First-principles data

According to GGA-PBEsol, tetragonal CrB in I41/amd (-1.5% uniaxial strain along [100], other dimensions held) has a density of electronic states g(E) within roughly 0.2 eV on either side of the Fermi level of 0.505 states/eV per atom and a strain energy per atom of 3.590 meV per atom. According to GGA-PBE, CaMnSnO₄ in Imma (+3% axial strain along [100] at fixed cross-section) (remark: doubtful) has a density of electronic states g(E) within roughly 0.4 eV on either side of the Fermi level of 0.093 states/eV per atom and a spin polarization near the Fermi level of 61.71 %. At the GGA-PBEsol level, SnGeSi₂O₈ in Imm2 (+1% (010) biaxial strain) shows a length of lattice vector a of 6.226 angstrom, a unit-cell parameter b of 6.296 angstrom, a lattice constant c of 5.805 angstrom, a density of 5.480 g/cc, a mean nearest-neighbour (NN) spacing of 1.816 angstrom and a shortest O nearest-neighbour distance of 1.770 angstrom. At the r2SCAN+D4 level, Al₃BP₄ in P-43m shows a V/N of 18 Å³/atom.